Simulation summary

[a mean-field microkinetic model on optB88-vdW//rev-vdW-DF2 (worse than guessing on published processes)] thermal ALD of NiAl on Al/Ni-terminated NiAl(110) from NiCp(NO), then Al(N(CH3)2)3, then H2, doses: 10 Pa for 2 s then 100 Pa for 10 s then 100 Pa for 10 s, with 5 s purges (remark: this model missed its lab check; the model has no sink for the precursor's carbon, so any that stays limits growth; saturation is unsure, as dense layers rebuild the surface; no growth of NiAl, with solid Al2O3 favoured; that may be false, as this functional puts deposition too far uphill; not yet steady): net Al GPC at 300 °C = 0.00 atoms/nm², net Ni GPC at 300 °C = 0.0050 atoms/nm², net Al GPC at 400 °C = 0.00 atoms/nm², net Ni GPC at 400 °C = 0.00 atoms/nm²
[a mean-field microkinetic model on optB88-vdW//rev-vdW-DF2 (worse than guessing on published processes)] three-pulse thermal ALD process for CoAl with Co(CO)3(NO) first, Al(CH3)3 second and H2 third on Al- and Co-co-terminated CoAl(110), doses: 10 Pa for 2 s then 100 Pa for 10 s then 100 Pa for 10 s, with 5 s purges (remark: this model missed its lab check; growth from the precursor alone may be false; the model has no sink for the precursor's carbon, so any that stays limits growth; saturation is unsure, as dense layers rebuild the surface; no growth of CoAl, with solid AlN favoured; that may be false, as this functional puts deposition too far uphill; not yet steady): net Al GPC at 100 °C = 0.00 atoms/nm², net Co GPC at 100 °C = 0.00 atoms/nm², net Al GPC at 200 °C = 0.00 atoms/nm², net Co GPC at 200 °C = 0.043 atoms/nm²
[a mean-field microkinetic model on rev-vdW-DF2 (worse than guessing on published processes)] thermal ALD of RuAl on Al-terminated RuAl(100) from RuCp2, then Al(CH3)2Cl, then H2, doses: 10 Pa for 2 s then 100 Pa for 10 s then 100 Pa for 10 s, with 5 s purges (remark: this model missed its lab check; the model has no sink for the precursor's carbon, so any that stays limits growth; no growth of RuAl, with solid C favoured; that may be false, as this functional puts deposition too far uphill): net Al GPC at 100 °C = 0.00 atoms/nm², net Ru GPC at 100 °C = 0.00 atoms/nm², net Al GPC at 400 °C = 0.037 atoms/nm², net Ru GPC at 400 °C = 0.014 atoms/nm²
[a mean-field microkinetic model on rev-vdW-DF2 (worse than guessing on published processes)] thermal ALD of Al3Ti on Al-terminated Al3Ti(110) using Ti(CH3)Cl3 and then Al(C2H5)3, doses: 10 Pa for 2 s then 100 Pa for 10 s, with 5 s purges (remark: this model missed its lab check; the model has no sink for the precursor's carbon, so any that stays limits growth; saturation is unsure, as dense layers rebuild the surface; no growth of Al3Ti, with solid TiC favoured; that may be false, as this functional puts deposition too far uphill): net Al GPC at 200 °C = 0.029 atoms/nm², net Ti GPC at 200 °C = 0.084 atoms/nm²
[a mean-field microkinetic model on RPBE//rev-vdW-DF2 (worse than guessing on published processes)] thermal ALD of CuAl2 on Al-terminated θ-CuAl2(001) from Cu(P(CH3)3)(acac), then AlI3, then H2, doses: 10 Pa for 2 s then 100 Pa for 10 s then 100 Pa for 10 s, with 5 s purges, acac: acetylacetonate (remark: this model missed its lab check; the precursor already loosens a ligand as it lands; the model has no sink for the precursor's carbon, so any that stays limits growth; saturation is unsure, as dense layers rebuild the surface; no growth of CuAl2, with solid C favoured; that may be false, as this functional puts deposition too far uphill; not yet steady): net Al GPC at 200 °C = -0.060 atoms/nm², net Cu GPC at 200 °C = -0.029 atoms/nm²
[a mean-field microkinetic model on RPBE//rev-vdW-DF2 (worse than guessing on published processes)] thermal ALD of RhAl on Al/Rh-terminated RhAl(110) from Rh(Me-amd)(CO)2, then AlH(CH3)2, doses: 10 Pa for 2 s then 100 Pa for 10 s, with 5 s purges, Me-amd: N,N'-dimethylacetamidinate (remark: this model missed its lab check; growth from the precursor alone may be false; the precursor already loosens a ligand as it lands; the model has no sink for the precursor's carbon, so any that stays limits growth; unlimited, CVD-like growth from an endless supply of gas, off the film's composition, with solid C favoured): net Al GPC at 100 °C = 0.00 atoms/nm², net Rh GPC at 100 °C = 2.4 atoms/nm², net Al GPC at 200 °C = 0.00 atoms/nm², net Rh GPC at 200 °C = 590 atoms/nm², net Al GPC at 300 °C = 0.089 atoms/nm², net Rh GPC at 300 °C = 9400 atoms/nm²
[a mean-field microkinetic model on rev-vdW-DF2 (worse than guessing on published processes)] three-pulse thermal ALD process for Al3Sc with ScI3 first, Al(CH3)2Cl second and H2 third on Al- and Sc-co-terminated Al3Sc(111), doses: 10 Pa for 2 s then 100 Pa for 10 s then 100 Pa for 10 s, with 5 s purges (remark: this model missed its lab check; saturation is unsure, as dense layers rebuild the surface; no growth of Al3Sc, with solid C favoured; that may be false, as this functional puts deposition too far uphill; the co-reactant alone keeps depositing its own metal; not yet steady; growth may be false, as a reactant would probably just condense): net Al GPC at 300 °C = 0.025 atoms/nm², net Sc GPC at 300 °C = 0.0084 atoms/nm²
[a mean-field microkinetic model on rev-vdW-DF2 (worse than guessing on published processes)] thermal ALD of TiAl on Al-terminated γ-TiAl(110) from Ti(N(CH3)2)4, then Al(CH3)3, doses: 10 Pa for 2 s then 100 Pa for 10 s, with 5 s purges (remark: this model missed its lab check; the model has no sink for the precursor's carbon, so any that stays limits growth; saturation is unsure, as dense layers rebuild the surface; no growth of TiAl, with solid TiC favoured; that may be false, as this functional puts deposition too far uphill; not yet steady): net Al GPC at 200 °C = 0.0056 atoms/nm², net Ti GPC at 200 °C = 0.00 atoms/nm², net Al GPC at 300 °C = 0.00 atoms/nm², net Ti GPC at 300 °C = 0.00 atoms/nm²